Simulation summary

r2SCAN+rVV10 predicts that the Nb2O5(100)–Pt(001) interface has a vertical distance across the interface of 1.89 angstrom.

r2SCAN+rVV10 gives Cr(110) on LaAlO3(11−20) (rhombohedral perovskite structure) a vertical distance across the interface of 1.48 angstrom.